thermal ALD of Rh on Rh(100) from Rh(C2H4)2(acac), then Si2H6, doses: 10 Pa for 2 s then 100 Pa for 10 s, with 5 s purges, acac: acetylacetonate by a mean-field microkinetic model on RPBE//rev-vdW-DF2 (worse than guessing on published processes) (remark: this model missed its lab check; the model has no sink for the precursor's carbon, so any that stays limits growth; no growth of Rh, with solid RhSi favoured; that may be false, as this functional puts deposition too far uphill) => net Rh growth per cycle (100 °C) 0.00 atoms/nm², net Rh growth per cycle (200 °C) 0.00 atoms/nm², net Rh growth per cycle (300 °C) 0.00 atoms/nm², net Rh growth per cycle (400 °C) 0.00 atoms/nm²